[r2SCAN+rVV10] hydroxylated monoclinic ZrO2(-111), with 4.5 bridging OH per nm², surface O atom (bonded to 3 Zr, and to Zr of the adsorbate; 0.9 Å below the adsorbate-free surface's top heavy atom) beside the adsorbed product of the step O-H* + Zr(NMe2)4 → O-Zr(NMe2)3* + HNMe2, coverage 0.75 per nm² (remark: the product may have lower forms): O-Zr bond length (min) = 2.20 Å, length of the longest oxygen–zirconium bond = 2.34 Å, O(surface)-Zr(adsorbate) bond distance = 2.20 Å